Ru2NbAl in #225, J ⟂ [110] within the (001) surface plane, single crystal, Fuchs-Sondheimer-type diffuse surfaces with p = 0 | r2SCAN + a Boltzmann size-effect model (remark: not checked against measurements; its bulk resistivity comes from a calculation that missed its lab check; it has a gap in HSE06, so may be no metal) | 295 K resistivity of a square nanowire, 5 nm × 5 nm cross-section: 524 μΩ-cm | 295 K resistivity of a square nanowire, 10 nm × 10 nm cross-section: 289 μΩ-cm | 295 K resistivity of a square nanowire, 20 nm × 20 nm cross-section: 170 μΩ-cm
B19 WIr, monocrystalline with (010) top facet, current flow along [100], zero surface specularity | r2SCAN + a Boltzmann size-effect model (remark: not checked against measurements; its bulk resistivity comes from a calculation that missed its lab check) | 295 K resistivity of a square nanowire, 5 nm × 5 nm cross-section: 23.7 μΩ-cm | 295 K resistivity of a square nanowire, 10 nm × 10 nm cross-section: 18.1 μΩ-cm | 295 K resistivity of a square nanowire, 20 nm × 20 nm cross-section: 14.9 μΩ-cm
MAX-phase V2GaC, J ⟂ [-12-10] within the (10-10) surface plane, single crystal, Fuchs-Sondheimer-type diffuse surfaces with p = 0 | r2SCAN + a Boltzmann size-effect model (remark: not checked against measurements; its bulk resistivity comes from a calculation that missed its lab check) | 295 K resistivity of a square nanowire, 5 nm × 5 nm cross-section: 82.8 μΩ-cm | 295 K resistivity of a square nanowire, 10 nm × 10 nm cross-section: 62.5 μΩ-cm | 295 K resistivity of a square nanowire, 20 nm × 20 nm cross-section: 52.0 μΩ-cm
γ-TiCu in #129, monocrystalline with (110) top facet, current flow along [1-10], zero surface specularity | r2SCAN + a Boltzmann size-effect model (remark: not checked against measurements; its bulk resistivity comes from a calculation that missed its lab check) | 295 K resistivity of a square nanowire, 5 nm × 5 nm cross-section: 30.4 μΩ-cm | 295 K resistivity of a square nanowire, 10 nm × 10 nm cross-section: 23.3 μΩ-cm | 295 K resistivity of a square nanowire, 20 nm × 20 nm cross-section: 19.6 μΩ-cm
PdCd in #123, grain-boundary-free, perfectly rough surfaces (p = 0), orientationally averaged | RPBE + a Boltzmann size-effect model (remark: not checked against measurements; its bulk resistivity comes from a calculation that missed its lab check) | 295 K resistivity of a square nanowire, 5 nm × 5 nm cross-section: 29.9 μΩ-cm | 295 K resistivity of a square nanowire, 10 nm × 10 nm cross-section: 17.2 μΩ-cm | 295 K resistivity of a square nanowire, 20 nm × 20 nm cross-section: 10.6 μΩ-cm | 295 K resistivity of a square nanowire, 50 nm × 50 nm cross-section: 6.62 μΩ-cm
L12 TaRh3 in #221, J ⟂ [10-1] within the (111) surface plane, single crystal, Fuchs-Sondheimer-type diffuse surfaces with p = 0 | r2SCAN + a Boltzmann size-effect model (remark: not checked against measurements; its bulk resistivity comes from a calculation that missed its lab check) | 295 K resistivity of a square nanowire, 5 nm × 5 nm cross-section: 27.6 μΩ-cm | 295 K resistivity of a square nanowire, 10 nm × 10 nm cross-section: 18.2 μΩ-cm | 295 K resistivity of a square nanowire, 20 nm × 20 nm cross-section: 13.2 μΩ-cm
AlB2-type ScB2 in P6/mmm, (10-11) top surface, current in that plane and perpendicular to [-12-10], single crystal with fully diffuse surfaces | r2SCAN + a Boltzmann size-effect model (remark: not checked against measurements; its bulk resistivity comes from a calculation that missed its lab check) | 295 K resistivity of a square nanowire, 5 nm × 5 nm cross-section: 31.5 μΩ-cm | 295 K resistivity of a square nanowire, 10 nm × 10 nm cross-section: 19.9 μΩ-cm | 295 K resistivity of a square nanowire, 20 nm × 20 nm cross-section: 14.1 μΩ-cm
β-LiAg in #221, J ⟂ [001] within the (110) surface plane, single crystal, Fuchs-Sondheimer-type diffuse surfaces with p = 0 | r2SCAN + a Boltzmann size-effect model (remark: not checked against measurements; its bulk resistivity comes from a calculation that missed its lab check) | 295 K resistivity of a square nanowire, 5 nm × 5 nm cross-section: 30.6 μΩ-cm | 295 K resistivity of a square nanowire, 10 nm × 10 nm cross-section: 18.8 μΩ-cm | 295 K resistivity of a square nanowire, 20 nm × 20 nm cross-section: 12.8 μΩ-cm
CaCu2Ge2 in #139, J ⟂ [1-10] within the (110) surface plane, single crystal, Fuchs-Sondheimer-type diffuse surfaces with p = 0 | r2SCAN + a Boltzmann size-effect model (remark: not checked against measurements; its bulk resistivity comes from a calculation that missed its lab check) | 295 K resistivity of a square nanowire, 5 nm × 5 nm cross-section: 22.1 μΩ-cm | 295 K resistivity of a square nanowire, 10 nm × 10 nm cross-section: 14.9 μΩ-cm | 295 K resistivity of a square nanowire, 20 nm × 20 nm cross-section: 11.0 μΩ-cm
YCo2B2 in #139, J ⟂ [010] within the (100) surface plane, single crystal, Fuchs-Sondheimer-type diffuse surfaces with p = 0 | r2SCAN + a Boltzmann size-effect model (remark: not checked against measurements; its bulk resistivity comes from a calculation that missed its lab check) | 295 K resistivity of a square nanowire, 5 nm × 5 nm cross-section: 27.8 μΩ-cm | 295 K resistivity of a square nanowire, 10 nm × 10 nm cross-section: 18.9 μΩ-cm | 295 K resistivity of a square nanowire, 20 nm × 20 nm cross-section: 14.1 μΩ-cm
Pd3In in #221, monocrystalline with (110) top facet, current flow along [001], zero surface specularity | r2SCAN + a Boltzmann size-effect model (remark: not checked against measurements; its bulk resistivity comes from a calculation that missed its lab check) | 295 K resistivity of a square nanowire, 5 nm × 5 nm cross-section: 32.1 μΩ-cm | 295 K resistivity of a square nanowire, 10 nm × 10 nm cross-section: 21.3 μΩ-cm | 295 K resistivity of a square nanowire, 20 nm × 20 nm cross-section: 15.5 μΩ-cm
AuAl in P21/m, (101) top surface, current along [010], single crystal with fully diffuse surfaces | r2SCAN + a Boltzmann size-effect model (remark: not checked against measurements; its bulk resistivity comes from a calculation that missed its lab check) | 295 K resistivity of a square nanowire, 5 nm × 5 nm cross-section: 37.7 μΩ-cm | 295 K resistivity of a square nanowire, 10 nm × 10 nm cross-section: 26.0 μΩ-cm | 295 K resistivity of a square nanowire, 20 nm × 20 nm cross-section: 20.1 μΩ-cm
Ti2SnC MAX phase, J ⟂ [11-20] within the (0001) surface plane, single crystal, Fuchs-Sondheimer-type diffuse surfaces with p = 0 | r2SCAN + a Boltzmann size-effect model (remark: not checked against measurements; its bulk resistivity comes from a calculation that missed its lab check) | 295 K resistivity of a square nanowire, 5 nm × 5 nm cross-section: 25.7 μΩ-cm | 295 K resistivity of a square nanowire, 10 nm × 10 nm cross-section: 18.5 μΩ-cm | 295 K resistivity of a square nanowire, 20 nm × 20 nm cross-section: 14.7 μΩ-cm
ScRu3C in #221, J ⟂ [001] within the (110) surface plane, single crystal, Fuchs-Sondheimer-type diffuse surfaces with p = 0 | r2SCAN + a Boltzmann size-effect model (remark: not checked against measurements; its bulk resistivity comes from a calculation that missed its lab check) | 295 K resistivity of a square nanowire, 5 nm × 5 nm cross-section: 39.1 μΩ-cm | 295 K resistivity of a square nanowire, 10 nm × 10 nm cross-section: 26.0 μΩ-cm | 295 K resistivity of a square nanowire, 20 nm × 20 nm cross-section: 19.3 μΩ-cm
hR6-CaSi2, monocrystalline with (0001) top facet, current flow along [11-20], zero surface specularity | r2SCAN + a Boltzmann size-effect model (remark: not checked against measurements; its bulk resistivity comes from a calculation that missed its lab check) | 295 K resistivity of a square nanowire, 5 nm × 5 nm cross-section: 79.0 μΩ-cm | 295 K resistivity of a square nanowire, 10 nm × 10 nm cross-section: 55.1 μΩ-cm | 295 K resistivity of a square nanowire, 20 nm × 20 nm cross-section: 41.7 μΩ-cm
TiSi2-type TiGe2, orientation-averaged, single crystal, fully diffuse surfaces, a < b < c | PBEsol + a Boltzmann size-effect model (remark: not checked against measurements; its bulk resistivity comes from a calculation that missed its lab check) | 295 K resistivity of a square nanowire, 5 nm × 5 nm cross-section: 41.2 μΩ-cm | 295 K resistivity of a square nanowire, 10 nm × 10 nm cross-section: 27.0 μΩ-cm | 295 K resistivity of a square nanowire, 20 nm × 20 nm cross-section: 19.8 μΩ-cm | 295 K resistivity of a square nanowire, 50 nm × 50 nm cross-section: 15.6 μΩ-cm
hexagonal NbSi2, J ⟂ [-12-10] within the (10-10) surface plane, single crystal, Fuchs-Sondheimer-type diffuse surfaces with p = 0 | r2SCAN + a Boltzmann size-effect model (remark: not checked against measurements; its bulk resistivity comes from a calculation that missed its lab check) | 295 K resistivity of a square nanowire, 5 nm × 5 nm cross-section: 41.6 μΩ-cm | 295 K resistivity of a square nanowire, 10 nm × 10 nm cross-section: 30.7 μΩ-cm | 295 K resistivity of a square nanowire, 20 nm × 20 nm cross-section: 25.7 μΩ-cm
FeB-type TiSi, grain-boundary-free, perfectly rough surfaces (p = 0), orientationally averaged | r2SCAN + a Boltzmann size-effect model (remark: not checked against measurements; its bulk resistivity comes from a calculation that missed its lab check) | 295 K resistivity of a square nanowire, 5 nm × 5 nm cross-section: 81.0 μΩ-cm | 295 K resistivity of a square nanowire, 10 nm × 10 nm cross-section: 50.7 μΩ-cm | 295 K resistivity of a square nanowire, 20 nm × 20 nm cross-section: 35.2 μΩ-cm | 295 K resistivity of a square nanowire, 50 nm × 50 nm cross-section: 25.9 μΩ-cm
tetragonal Pt2Si, J ⟂ [010] within the (100) surface plane, single crystal, Fuchs-Sondheimer-type diffuse surfaces with p = 0 | r2SCAN + a Boltzmann size-effect model (remark: not checked against measurements; its bulk resistivity comes from a calculation that missed its lab check) | 295 K resistivity of a square nanowire, 5 nm × 5 nm cross-section: 15.0 μΩ-cm | 295 K resistivity of a square nanowire, 10 nm × 10 nm cross-section: 9.67 μΩ-cm | 295 K resistivity of a square nanowire, 20 nm × 20 nm cross-section: 6.72 μΩ-cm
L21 Ni2ScAl, monocrystalline with (111) top facet, current flow along [10-1], zero surface specularity | r2SCAN + a Boltzmann size-effect model (remark: not checked against measurements; its bulk resistivity comes from a calculation that missed its lab check) | 295 K resistivity of a square nanowire, 5 nm × 5 nm cross-section: 36.0 μΩ-cm | 295 K resistivity of a square nanowire, 10 nm × 10 nm cross-section: 24.3 μΩ-cm | 295 K resistivity of a square nanowire, 20 nm × 20 nm cross-section: 18.7 μΩ-cm
B20 RhSi in #198, grain-boundary-free, perfectly rough surfaces (p = 0), orientationally averaged | r2SCAN + a Boltzmann size-effect model (remark: not checked against measurements; its bulk resistivity comes from a calculation that missed its lab check; leaves out conduction by topological surface states) | 295 K resistivity of a square nanowire, 5 nm × 5 nm cross-section: 225 μΩ-cm | 295 K resistivity of a square nanowire, 10 nm × 10 nm cross-section: 147 μΩ-cm | 295 K resistivity of a square nanowire, 20 nm × 20 nm cross-section: 106 μΩ-cm | 295 K resistivity of a square nanowire, 50 nm × 50 nm cross-section: 80.4 μΩ-cm
Ru2B3 in #194, monocrystalline with (11-20) top facet, current flow along [1-100], zero surface specularity | r2SCAN + a Boltzmann size-effect model (remark: not checked against measurements; its bulk resistivity comes from a calculation that missed its lab check) | 295 K resistivity of a square nanowire, 5 nm × 5 nm cross-section: 28.9 μΩ-cm | 295 K resistivity of a square nanowire, 10 nm × 10 nm cross-section: 16.4 μΩ-cm | 295 K resistivity of a square nanowire, 20 nm × 20 nm cross-section: 10.1 μΩ-cm
CaAg2Ge2 in I4/mmm, (101) top surface, current in that plane and perpendicular to [010], single crystal with fully diffuse surfaces | r2SCAN + a Boltzmann size-effect model (remark: not checked against measurements; its bulk resistivity comes from a calculation that missed its lab check) | 295 K resistivity of a square nanowire, 5 nm × 5 nm cross-section: 30.2 μΩ-cm | 295 K resistivity of a square nanowire, 10 nm × 10 nm cross-section: 19.8 μΩ-cm | 295 K resistivity of a square nanowire, 20 nm × 20 nm cross-section: 14.4 μΩ-cm
L10 PtZn, monocrystalline with (100) top facet, current flow along [010], zero surface specularity | r2SCAN + a Boltzmann size-effect model (remark: not checked against measurements; its bulk resistivity comes from a calculation that missed its lab check) | 295 K resistivity of a square nanowire, 5 nm × 5 nm cross-section: 35.5 μΩ-cm | 295 K resistivity of a square nanowire, 10 nm × 10 nm cross-section: 20.0 μΩ-cm | 295 K resistivity of a square nanowire, 20 nm × 20 nm cross-section: 11.9 μΩ-cm